Pb₃SnMo₁₂ (Fm3̄) was studied in PBEsol+DMFT, where its max. long-lived d moment (PM state) equals 0.000 μB, its largest instantaneous d-shell moment m_inst equals 1.779 μB and its quasiparticle mass renormalization equals 1.131.